Computed values

K2SrP4O12 [I-4]
functional: r²SCAN
elastic constant (C16): -2.3 GPa

La2Ni3PdSb4 [P-4m2]
functional: r²SCAN
density: 8.33 g/cm³

Pa2F9 [I-43m]
functional: HSE
sizes of the largest moments within atomic spheres (Pa): 0.41 μB

LaY5Cu4 [P4/mmm]
functional: r²SCAN
interband ε2 (3 eV): 6.4
interband ε2 (5 eV): 6.6

Ti3Ge2 [P4/mbm]
functional: r²SCAN
bulk modulus: 139 GPa

TlPuVO6 [C2]
functional: r2SCAN+U
magnetisation: 0.14 T

Cr2Rh3Zn [Pmmm]
functional: r²SCAN
bulk modulus: 191 GPa

MnCrTe3 [R-3]
functional: r2SCAN + SOC
magnetic anisotropy constant: 1.88 MJ/m³
magnetic anisotropy energy: 0.76 meV per magnetic atom
magnetic anisotropy field: 7.4 T
magnetic hardness parameter: 2.42
bound on the energy product: 81 kJ/m³
spin magnetisation: 0.64 T